First-principles data

DFT (LDA) predicts that a neutral C vacancy (next to 3 Nb and 3 Ta) in Ta3Nb2TiC6 [P-1] (24-atom cell) has a N(E) within ~0.4 eV of E_F of 0.342 states/eV per atom.

r2SCAN+SOC gives neutral Cᵢ in RuCu₂Al₃ [P4/mmm] (24-atom cell) a N(E) within ~0.4 eV of E_F of 0.212 states/eV per atom.

DFT (LDA) predicts that ordered Si₁.₅Ge₀.₅C [Pmn2₁] has a N(E) within ~0.4 eV of E_F of 0.128 states/eV per atom.

DFT-HSE06 gives TaTi₅O₁₂ [C2/m] a N(E) within ~0.4 eV of E_F of 0.343 states/eV per atom.